Calculated properties

When tungsten gallium aluminum carbide (W$_4$GaAlC$_2$) (P$\bar{6}$m2, No. 187) is calculated with optB88-vdW, the DOS within ~0.2 eV of E$_F$ is 0.566 states/eV per atom.

When gadolinium lanthanum oxide (GdLaO$_3$) (P3m1, No. 156) is calculated with DFT-LDA (remark: doubtful), the average electron effective mass is 6.91 mₑ.

We ran Tersoff (force field) on 4H-Ge and found that its bulk modulus K is 76 GPa. In the lab, Ge (diamond, Fd-3m) shows a bulk modulus of 75.2 GPa (300 K).

We ran GGA-PBEsol on titanium vanadium niobium oxide (TiV$_2$NbO$_8$) (Cmm2, No. 35) (under uniaxial strain of -1% in the [001] direction) and found that its theoretical E$_g$ is 0.00 eV.

We ran DFT-LDA on Ir2Al9 (P21/c) (-3.6% uniaxial strain along [001], other dimensions held) and found that its DOS within ~0.4 eV of E$_F$ is 0.214 states/eV per atom.

When the Fe-Co-Ni compound Fe$_2$Co$_3$Ni$_3$ (P4mm, No. 99) is calculated with PET-OMat-S (machine-learned potential), the G$_{VRH}$ is 86.24 GPa, the E$_{VRH}$ is 221.6 GPa, the elastic stiffness constant C$_{11}$ is 230.4 GPa, the elastic stiffness constant C$_{12}$ is 145.8 GPa, the elastic stiffness constant C$_{13}$ is 138.5 GPa and the elastic stiffness constant C$_{33}$ is 236.8 GPa.

We ran GGA-PBEsol on CoNiGeSi (Pmn2$_1$, No. 31) and found that its DOS within ~0.2 eV of E$_F$ is 0.348 states/eV per atom.

We ran optB88-vdW on PbGe$_5$C$_2$ (P3m1, No. 156) and found that its DOS within ~0.2 eV of E$_F$ is 0.382 states/eV per atom.

When double perovskite Ba$_2$ScNbO$_6$ (under biaxial strain of +1.6% in the (001) plane, other dimensions fixed) is calculated with GGA-PBEsol, the energy relative to the unstrained structure is 7.613 meV per atom and the mean in-plane normal stress in the tension-positive convention is 5.653 GPa.

When WReS3Te (P3m1) is calculated with PBE+D3(BJ), the crystallographic density D$_x$ is 8.831 g/cm³, the avg. NN distance r$_{NN}$ is 2.457 angstrom, the a-axis length is 3.175 angstrom, the lattice constant c is 12.79 angstrom and the ⟨d⟩ from the Re site to its 6 NNs is 2.576 angstrom.

We ran r²SCAN on hafnium zirconium nitride (HfZrN$_2$) (P4/mmm, No. 123) ((001) plane strained biaxially by -1%) and found that its theoretical E$_g$ is 0.00 eV.

When rock salt CsBr is calculated with HSE, the theoretical E$_g$ is 5.62 eV. Measurements on CsBr (CsCl type, Pm-3m) find a band gap of 7.3 eV (mostly low-temperature values).

When B$_8$N$_6$PAs (Pmm2, No. 25) is calculated with PBE+D3(BJ), the longest N bond length in the first coordination shell is 1.599 angstrom.

We ran optB88-vdW on InGaPAs (Pm) and found that its cell volume per atom is 25.3 A^3/atom.

We ran PET-OMAD-S (machine-learned potential) on half-Heusler NbCoSb ((001) plane strained biaxially by +2.4%) (remark: without LO-TO splitting) and found that its highest-frequency Γ mode without LO–TO splitting is 213 cm^-1.

When NaBaCePO6 (F-43m) (on the lattice of NaBaCeSbO6) is calculated with GGA-PBEsol, the avg. NN distance r$_{NN}$ is 2.106 angstrom and the ⟨d⟩ from the P site to its 6 NNs is 1.818 angstrom.